Computed values

compound	symmetry	functional	lowest photon energy with direct absorption coefficient α_dir ≥ 1 μm⁻¹ [eV]	calculated E_onset − E_g [eV]	lowest photon energy with direct absorption coefficient α_dir ≥ 10 μm⁻¹ [eV]	optical absorption coefficient for vertical transitions at a wavelength of 589 nm [per μm]	maximum theoretical PV efficiency for a 0.5-micrometer-thick absorber (direct absorption only) [%]
PbN2Cl2	C2/m, #12	r²SCAN+rVV10 shifted to the HSE06 gap	4.69	0.70	5.18	0.00	0.0
Ta12WO33	C2	r²SCAN shifted to the HSE06 gap	4.82	1.07	5.28	0.00	0.0